At the r2SCAN+rVV10 level, LaScAs [P4/nmm, #129] shows a R at λ = 450 nm of 32 %, a R at λ = 550 nm of 38 %, a R at λ = 633 nm of 40 % and a R at λ = 650 nm of 40 %.
According to DFT-r2SCAN, L12 CoNi₃ [Pm3̄m, #221] has a R at λ = 450 nm of 69 %, a R at λ = 550 nm of 68 %, a R at λ = 633 nm of 70 % and a R at λ = 650 nm of 70 %.
At the DFT-r2SCAN level, MgTiPdZn [F4̄3m, #216] shows a R at λ = 450 nm of 44 %, a R at λ = 550 nm of 47 %, a R at λ = 633 nm of 51 % and a R at λ = 650 nm of 52 %.
According to DFT-r2SCAN, NiRh₄Pt₃ [I4/mmm, #139] has a R at λ = 450 nm of 73 %, a R at λ = 550 nm of 77 %, a R at λ = 633 nm of 78 % and a R at λ = 650 nm of 78 %.
At the DFT-r2SCAN level, Sr₂Zn₄GaSi₃ [P4̄m2, #115] shows a R at λ = 450 nm of 53 %, a R at λ = 550 nm of 46 %, a R at λ = 633 nm of 45 % and a R at λ = 650 nm of 45 %.
At the DFT-r2SCAN level, Mg₇Ga₅Sn [Imm2, #44] shows a R at λ = 450 nm of 82 %, a R at λ = 550 nm of 83 %, a R at λ = 633 nm of 84 % and a R at λ = 650 nm of 84 %.
At the DFT-r2SCAN level, Na₅Sn₂ [R3̄m, #166] shows a R at λ = 450 nm of 60 %, a R at λ = 550 nm of 49 %, a R at λ = 633 nm of 39 % and a R at λ = 650 nm of 38 %.
At the DFT-r2SCAN level, PdTi2S4 [Fd-3m] shows a R at λ = 450 nm of 35 %, a R at λ = 550 nm of 45 %, a R at λ = 633 nm of 55 % and a R at λ = 650 nm of 55 %.
At the DFT-r2SCAN level, ScMgAgGa [F4̄3m, #216] shows a R at λ = 450 nm of 46 %, a R at λ = 550 nm of 46 %, a R at λ = 633 nm of 48 % and a R at λ = 650 nm of 50 %.
According to DFT-r2SCAN, La2Rh2In3 [C2/m] has a R at λ = 450 nm of 50 %, a R at λ = 550 nm of 52 %, a R at λ = 633 nm of 50 % and a R at λ = 650 nm of 49 %.
According to DFT-r2SCAN, CaMgZn [Cmcm, #63] has a R at λ = 450 nm of 71 %, a R at λ = 550 nm of 77 %, a R at λ = 633 nm of 75 % and a R at λ = 650 nm of 75 %.
At the DFT-r2SCAN level, Ca₇Sn₃N₂ [Cmmm, #65] shows a R at λ = 450 nm of 40 %, a R at λ = 550 nm of 39 %, a R at λ = 633 nm of 38 % and a R at λ = 650 nm of 36 %.
At the DFT-r2SCAN level, Ti₄SnC₂P [P6̄m2, #187] shows a R at λ = 450 nm of 44 %, a R at λ = 550 nm of 47 %, a R at λ = 633 nm of 53 % and a R at λ = 650 nm of 54 %.
According to DFT-r2SCAN, Ti₂RhIr [Cmcm, #63] has a R at λ = 450 nm of 54 %, a R at λ = 550 nm of 52 %, a R at λ = 633 nm of 53 % and a R at λ = 650 nm of 54 %.
At the DFT-r2SCAN level, SrCa₅Mg₃ [P6₃/mcm, #193] shows a R at λ = 450 nm of 59 %, a R at λ = 550 nm of 62 %, a R at λ = 633 nm of 75 % and a R at λ = 650 nm of 77 %.
At the DFT-r2SCAN level, ZnGa₄Al₂ [P2₁/m, #11] shows a R at λ = 450 nm of 86 %, a R at λ = 550 nm of 86 %, a R at λ = 633 nm of 86 % and a R at λ = 650 nm of 86 %.
At the DFT-r2SCAN level, Li2RhIn [F-43m] shows a R at λ = 450 nm of 55 %, a R at λ = 550 nm of 64 %, a R at λ = 633 nm of 68 % and a R at λ = 650 nm of 69 %.
According to r2SCAN+rVV10, Ag₃Po₂Cl₂ [C2/m, #12] has a R at λ = 450 nm of 35 %, a R at λ = 550 nm of 29 %, a R at λ = 633 nm of 27 % and a R at λ = 650 nm of 27 %.
According to DFT-r2SCAN, ZrPdPtAu [I4̄m2, #119] has a R at λ = 450 nm of 56 %, a R at λ = 550 nm of 50 %, a R at λ = 633 nm of 55 % and a R at λ = 650 nm of 56 %.
According to DFT-r2SCAN, Fe₃Co₄Ga [P4/mmm, #123] has a R at λ = 450 nm of 53 %, a R at λ = 550 nm of 58 %, a R at λ = 633 nm of 60 % and a R at λ = 650 nm of 60 %.
At the r2SCAN+U+rVV10 level, CuMn3O8 [R-3m] shows a R at λ = 450 nm of 30 %, a R at λ = 550 nm of 22 %, a R at λ = 633 nm of 24 % and a R at λ = 650 nm of 24 %.
According to r2SCAN+rVV10, CsTl₂TeSe [P2₁/m, #11] has a R at λ = 450 nm of 29 %, a R at λ = 550 nm of 26 %, a R at λ = 633 nm of 28 % and a R at λ = 650 nm of 28 %.
At the DFT-r2SCAN level, Nb₅W₄ [I4/mmm, #139] shows a R at λ = 450 nm of 55 %, a R at λ = 550 nm of 57 %, a R at λ = 633 nm of 59 % and a R at λ = 650 nm of 59 %.
At the DFT-r2SCAN level, Mg₂AuGa₂ [C2/m, #12] shows a R at λ = 450 nm of 68 %, a R at λ = 550 nm of 66 %, a R at λ = 633 nm of 64 % and a R at λ = 650 nm of 64 %.